Simulation summary

compound & space group & case & method & result \\
\hline
ordered Zr$_{0.25}$Ti$_{0.75}$Pd$_3$ & P4/mmm & neutral zirconium antisite on the palladium site (ZrPd) (site 1 of 5), supercell size: 32 atoms, reference: pure elements & PET-OMat-S (machine-learned potential) & formation enthalpy 1.99 eV \\
LaSeO$_3$F (100) & P$\bar{1}$ & 9.2-Å-thick slab & SevenNet-0 (machine-learned potential) & surface energy 0.34 J/m² \\
W$_2$MoSiC$_4$ & P3m1 & neutral missing carbon atom (VC) (next to 3 Mo and 1 W), periodic cell with 32 atoms & PBEsol & N(E) within ~0.4 eV of E$_F$ 0.495 states/eV per atom \\
Pd$_5$BiSe$_2$ & - & substitutional antimony on the bismuth site (SbBi) in a sheet, substitution level 1/4 & r2SCAN & work function Φ 4.92 eV \\